We ran SevenNet-l3i5+D3(BJ) (machine-learned potential) on a two-dimensional structure of 2H ε-gallium selenide (N = 2 layers) and found that its cleaving energy is 0.3 J m-2. When a thin film exposing the (0001) face of Mn3Sn (about 8 Å thick, with nickel in place of the outermost manganese) is calculated with r²SCAN, the net spin moment is 1.4 μB/atom.